Calculated properties

Q: What does r2SCAN meta-GGA give for an H atom (neighbours Ga at 1.61 Å (which has 3 O), Zn at 2.08 Å (4 O); nearest O at 2.59 and 2.67 Å) at an O vacancy holding one H (charge +1; as H on metal; the missing O was bonded to 2 Ga and 2 Zn; nearest metals Zn at 1.8 Å, Ga at 1.9 Å, Ga at 2.4 Å, Zn at 2.4 Å and Ga at 3.5 Å) in amorphous phase of In-Ga-Zn-O with 1:3:6 cation stoichiometry (remark: such values missed their lab check, which had only other elements; a learned potential made the glass)?
A: The quadrupole coupling C_Q of ²H is 0.066 MHz and the field-gradient asymmetry η is 0.16.

Task: estimate the ωB97M-V//ωB97X-D3(BJ) result for the reactant complex of the gas-phase abstraction Rh(Me-amd)(CO)2 + Br → Rh(CH3NC(CH2)NCH3)(CO)2 + HBr (doublet; Me-amd: N,N'-dimethylacetamidinate) (remark: not checked against measurements).
Answer: enthalpy at 298 K relative to the separated reactants -140.9 kJ/mol

Q: What does PW6B95-D3(BJ)//ωB97X-D3(BJ) give for the gas-phase oxidative addition IrH(PF3)3 + SiH2Cl2 → IrH(SiH2Cl)Cl(PF3)3 (remark: the same calculation in ωB97M-V missed its lab check on activation energies)?
A: The activation enthalpy at 298 K (from separated reactants, singlet path) is 17.0 kJ/mol.

Q: What does TASK give for oxygen vacancy near the HfO₂/GaN(0001) interface (3.3 Å deep in a-HfO₂ on Ga-face GaN (0001), interface 1, 4 Hf neighbours) (remark: one site in one model; a metastable level in HSE06; not converged with the cell's size; the same calculation in HSE06 missed its lab check)?
A: The transition level above valence band of GaN (+1/0) is 2.61 eV.

Task: estimate the r2SCAN+rVV10 result for the reaction N-Ti(NMe2)3* + N2H4 → N-Ti(NMe2)2(NHNH2)* + HNMe2 (co-reactant's ligand exchange; following N-H* + Ti(NMe2)4 → N-Ti(NMe2)3* + HNMe2; the grafted Ti is bonded to one NH of the surface) on β-Si3N4(0001) with 6.0 NH2 and 6.0 NH per nm² (1.50 nm² cell) (remark: not checked against measurements).
Answer: adsorption energy before reaction (negative if bound) -0.71 eV, reaction energy (from the separated reactants to the separated products) -0.01 eV, reaction energy (from the separated reactants to the separated products, at the best site found) -0.37 eV, reaction energy (from the separated reactants to the adsorbed products, before desorption) -0.02 eV and desorption energy of the gaseous product 0.01 eV

Task: estimate the r2SCAN+rVV10 result for a normal Si–Si bond in the vicinity of the Si(001)-SiO₂ interface (model no. 3) (1.6 Å into the Si from interface 1, total charge 0, reaction: Si-Si + H2S → Si-SH + H-Si) (remark: one path at one site in one model; an end point may not be fully relaxed; more than one step, with one saddle converged; not checked against measurements).
Answer: forward barrier 2.04 eV

Task: estimate the RPBE on rescaled r2SCAN geometries result for a suspended (10-10)-oriented film, 0.44 nm in thickness, of Pt₂Al₃ intermetallic (P-3m1) (4 atomic planes thick, aluminum outermost on each side) (remark: this method missed its lab check on elements' work functions).
Answer: work function 4.03 eV

Q: What does HSE06 on r2SCAN geometries give for an O atom (bonded to 2 Ga; to 2 Ga and 1 Zn without the defect; 1.78 Å from the defect) at interstitial H (charge +1; as a hydroxyl; nearest metals Ga at 2.4 Å, Ga at 2.4 Å, Ga at 2.6 Å, Ga at 2.9 Å and Ga at 2.9 Å) in amorphous Ga-Zn oxide (Ga:Zn = 2:1) (remark: such values missed their lab check; a learned potential made the glass; includes a lasting rearrangement of the glass)?
A: The quadrupole coupling C_Q of ¹⁷O is 4.88 MHz.

Q: What does transition-state theory with Eckart tunneling on PW6B95-D3(BJ)//ωB97X-D3(BJ) give for the gas-phase proton-transfer reaction MoCl₅ + CH₃CH₂OH → Mo(CH₃CH₂O)Cl₄ + HCl (remark: the same calculation in ωB97M-V missed its lab check on rates)?
A: The log10 of the rate constant in cm³ molecule⁻¹ s⁻¹ (100 °C, high-pressure limit) is -15.4, the log10 of the rate constant in cm³ molecule⁻¹ s⁻¹ (200 °C, high-pressure limit) is -15.4, the log10 of the rate constant in cm³ molecule⁻¹ s⁻¹ (300 °C, high-pressure limit) is -15.3 and the log10 of the rate constant in cm³ molecule⁻¹ s⁻¹ (400 °C, high-pressure limit) is -15.2.

Q: What does r2SCAN meta-GGA give for an In atom (bonded to 5 O; 2.54 Å from the defect) at interstitial H (charge -1; as a hydroxyl; nearest metals Ga at 2.5 Å, In at 2.5 Å, In at 2.7 Å, In at 2.7 Å and In at 2.8 Å) in amorphous In-Ga-O with In:Ga = 1:1 (remark: such values missed their lab check, which had only other elements; a learned potential made the glass; it may ionize in a larger cell; metals trap two of the electrons, and in HSE06 such forms are almost never as stable as charge +1; includes a lasting rearrangement of the glass)?
A: The quadrupole coupling C_Q of ¹¹⁵In is 201 MHz and the field-gradient asymmetry η is 0.46.

Task: estimate the transition-state theory on r2SCAN+rVV10 result for the reaction W-O + H2O → W-OH + H-O of one molecule with one W-O bond in amorphous WO3 (at one 1.76 Å bond picked for a low transition state, with the attacked W bonded to 5 O, and the leaving O to 2 W at an angle of 126° to the bond) (remark: not checked against measurements; a learned potential made the glass; other bonds change too; its cells are open ones, with large voids; may be several orders of magnitude too high; the search is unsure in glasses with a metal; no tunnelling or back reaction).
Answer: log10 of the rate constant in s⁻¹ (once the molecule is beside the bond, 25 °C) 8.3 and log10 of the rate per bond in s⁻¹ (in equilibrium with the gas at 1 bar, 25 °C) 8.3

Q: What does r2SCAN meta-GGA give for Ca(C) in cubic diamond (carbon) (q = +2, spin state 2S = 2) (remark: rough, as its spin state depends on the k-points)?
A: The on-site force constant of Ca (softest direction) is 20.3 eV/Å², the on-site force constant of Ca (intermediate direction) is 20.4 eV/Å² and the on-site force constant of Ca (stiffest direction) is 23.6 eV/Å².

Task: estimate the DFT (PBEsol) result for the band of the bend of CH bonded to two C and Ru (mixed with the C-C stretch of CH bonded to two C and Ru; the 2nd highest in wavenumber of 7 such; one mode per cell) at the reacting site after the step RuCp2 → C10H9Ru* + H* (RuCp2 dissociates at a C-H bond of a ring) on Ir(111), with a quarter layer of O in fcc hollows (2×2) (computational cell 1.0 nm² in area) (remark: such values missed their lab check in r2SCAN+rVV10; the product may have lower forms).
Answer: harmonic wavenumber 1274 cm-1

Task: estimate the ωB97M-V//ωB97X-D3(BJ) result for the gas-phase reaction between Ti(CH₃CH(CH₃)O)4 and Si₂H₆ that forms TiH(CH₃CH(CH₃)O)3 and CH₃CH(CH₃)OSiH₂SiH₃ (remark: not checked against measurements; the saddle lies below the separated products).
Answer: activation enthalpy at 298 K (from separated reactants, singlet path) 41.9 kJ/mol

Task: estimate the HSE06 on r2SCAN geometries result for an O atom (bonded to 3 Ga; 3.60 Å from the defect) at interstitial H (charge -1; as a hydroxyl; nearest metals Ga at 2.4 Å, Ga at 2.6 Å, Ga at 3.0 Å, Ga at 3.4 Å and Ga at 3.4 Å) in Ga₂O₃ in the amorphous phase (remark: such values missed their lab check; a learned potential made the glass; metals trap two of the electrons; includes a lasting rearrangement of the glass).
Answer: quadrupole coupling C_Q of ¹⁷O 6.51 MHz

Q: What does r2SCAN meta-GGA give for Zr at the Rh(111)/TaN(0001) coincidence interface with Ta-terminated WC-type TaN (energetically preferred site, 1.00 nm² of interface per solute atom, 16:13 surface cells matched at 13.9°, mismatch strain of 1.5% and 1.5% taken up by TaN) (remark: an idealized interface, with no sites tried inside the TaN)?
A: The shortest Zr-Rh distance from the solute is 2.67 Å, the Bader charge of the Zr solute is 1.71 e, the Hirshfeld magnetic moment of the Zr solute is 0.00 μB and the Voronoi volume of the Zr solute is 14.6 Å³.

Task: estimate the RPBE at r2SCAN's lattice result for N(O)–Zn(Sn) in rutile stannic oxide (charge +3, C1 symmetry, local vibrational mode: the highest of 3) (remark: its lab check passed, but had no case like this).
Answer: harmonic wavenumber 1223 cm-1

Q: What does HSE06 hybrid DFT give for Li(Ga)–Fᵢ in hexagonal gallium(III) nitride (M_tot = 0 μ_B at q = -1, M_tot = 1 μ_B at q = -2) (remark: a lower electronic state was found; one vibration describes it poorly; such values missed their lab check)?
A: The Huang Rhys factor (charge -1, from the geometry of charge -2) is 74, the effective phonon energy (charge -1, along the -1/-2 configuration coordinate) is 27 meV and the effective phonon energy (charge -2, along the -1/-2 configuration coordinate) is 36 meV.

Q: What does ωB97X-D3(BJ) give for the gas-phase oxidative addition RhCl3 + GeH4 → RhH(GeH3)Cl3 (remark: a ground state's spin is unsure; a species has a lower, rearranged form)?
A: The reaction entropy at 298 K and 1 bar is -137.1 J/(mol K) and the zero-point contribution to the reaction enthalpy is 8.3 kJ/mol.

Q: What does PBEsol at r2SCAN's lattice give for Al on La's site next to N on O's site in hexagonal La2O3 (P-3m1) (charge +2, at a 4-fold site of O, C1 symmetry, local vibrational mode: the highest of 5, mainly a stretch of O-N) (remark: its lab check passed, but had no case like this)?
A: The harmonic wavenumber is 1048 cm-1.

Q: What does HSE06 hybrid DFT give for S(Ge)–Si(Ge) in diamond-cubic germanium (Fd-3m) (at the measured lattice, charge +1, spin 1/2, about Cs symmetry, nucleus: Ge with 4 Ge at 2.44 to 2.45 Å, 6.09 Å from the atom with the most spin, mean of 2 alike) (remark: the isotropic part lacks core polarization)?
A: The isotropic ⁷³Ge hyperfine coupling a is -11.6 MHz and the axial ⁷³Ge hyperfine coupling b (A∥ = a + 2b) is -1.13 MHz.

Q: What does r2SCAN meta-GGA give for Ga(Ca)–V(Ca) in fluorite calcium fluoride (in the lowest-lying minimum on its diffusion path) (remark: a rival form or path lies close; not checked against measurements)?
A: The lowest principal value of the elastic dipole (positive if it expands the crystal) (charge -1, Fermi level at the valence band top) is 3.1 eV, the middle principal value of the elastic dipole (positive if it expands the crystal) (charge -1, Fermi level at the valence band top) is 3.9 eV and the highest principal value of the elastic dipole (positive if it expands the crystal) (charge -1, Fermi level at the valence band top) is 6.5 eV.

Q: What does r2SCAN meta-GGA give for Cr(Mo) in MoC (molybdenum monocarbide) (P-6m2)?
A: The Bader charge of Cr is 1.17 e, the magnetic moment of Cr is 0 μB, the relaxation volume is -3.7 Å³, the shortest Cr-C distance is 2.15 Å and the shortest Cr-Mo distance is 2.79 Å.

Task: estimate the DD-PBE0 result for chlorine incorporated in place of oxygen in an amorphous oxide of In, Ga and Zn in the atomic ratio 1:4:1 (mean over sites, E_F = E_CBM, vs. ½Cl₂ and ½O₂) (remark: a learned potential made the glass; not checked against measurements; some of its traps are shallow in r2SCAN, and may ionise in a larger cell).
Answer: formation energy (charge -1) 2.90 eV

Task: estimate the rev-vdW-DF2 result for the reaction CH3OH* → CH3O* + H* on Ru(0001) precovered with 1.9 chd per nm² (1.59 nm² cell, chd: 1,3-cyclohexadiene).
Answer: O-H distance in the transition state (breaking bond) 1.41 Å, magnitude of the transition state's imaginary frequency (rigid slab) 1163 cm-1, net Bader charge on the adsorbate in the transition state -0.41 e and zero-point correction to the forward barrier -0.22 eV

Task: estimate the LC-ωPBE-D3(BJ)/SMD//B3LYP-D4 result for the aqueous cleavage of the Si-O bond of SiF3-OSiH3 (a cluster model of SiO2) by water (6 further explicit waters, in pure water, an alternative to the lowest path found, associative path) (remark: this method missed its lab check; rough, as a constrained structure stands in for a saddle).
Answer: Gibbs energy barrier at 25 °C (largest rise from the reactants or any minimum reached first) 33.6 kJ/mol

Task: estimate the r2SCAN+rVV10 result for an adsorbed Nb 6-mer on clean rutile-type TiO₂(110) (most stable isomer lying flat on the surface) (remark: depends on the slab's thickness).
Answer: shortest Nb-Nb distance within the cluster 2.46 Å, shortest distance to a surface O atom 2.03 Å, net Bader charge on the cluster 4.51 e, net Hirshfeld spin moment on the cluster 2.6 μB and adhesion energy against the free cluster frozen in this shape (positive if bound) 18.44 eV

Q: What does r2SCAN meta-GGA give for Mg(In)–Si(In) in zinc-blende indium(III) phosphide (charge 0, Cs symmetry, local vibrational mode: the 8th highest of 12 found about its light atoms, in a phonon gap) (remark: its lab check passed, but had no case like this; further local modes may be missing)?
A: The harmonic wavenumber is 226 cm-1, the harmonic wavenumber (³⁰Si in place of ²⁸Si at the defect's Si) is 225 cm-1 and the harmonic wavenumber (²⁶Mg in place of ²⁴Mg at the defect's Mg) is 224 cm-1.

Task: estimate the DFT (PBEsol) result for zinc cluster containing 5 atoms, supported on silver(111) (not reacted with the substrate) (remark: the same calculation in r2SCAN+rVV10 missed its lab check).
Answer: energy of the heaped or upright form less the flat-lying form 0.16 eV

Q: What does HSE06 hybrid DFT give for an Al atom (bonded to 3 O at 1.71 to 1.78 Å and 1 N at 1.89 Å; bonded to the added N; 0.5 Å into the amorphous Al2O3 from the interface) at an O vacancy with added N (charge +1; 0.1 Å into the amorphous In3GaZn2O8 from the interface) in a stack of a-Al₂O₃/a-In₃GaZn₂O₈ stack (remark: one small model of the interface)?
A: The intrinsic-atomic-orbital (IAO) charge of Al (ground state) is 1.31 e.

Task: estimate the rev-vdW-DF2//r2SCAN+rVV10 result for the reaction OH* + N2H4 → NHNH2* + H2O (surface group's replacement) on hydroxylated α-Al₂O₃ (0001) with a bridging OH density of 15.3 nm⁻² (simulation box cross-sectional area: 1.37 nm2) (remark: not checked against measurements; the product isn't quite the equation's).
Answer: reaction energy (from the separated reactants to the separated products) 2.66 eV, reaction energy (from the separated reactants to the adsorbed products, before desorption) 1.87 eV and desorption energy of the gaseous product 0.80 eV

Q: What does r2SCAN meta-GGA give for NiSi2 (Fm-3m) (fluorite-type structure, in tension along [100], other stresses relaxed)?
A: The true tensile stress (at 1% tensile strain) is 0.90 GPa, the true tensile stress (at 2.5% tensile strain) is 2.30 GPa, the true tensile stress (at 5% tensile strain) is 4.55 GPa, the true tensile stress (at 7.5% tensile strain) is 7.23 GPa, the true tensile stress (at 10% tensile strain) is 9.84 GPa and the true tensile stress (at 12.5% tensile strain) is 12.0 GPa.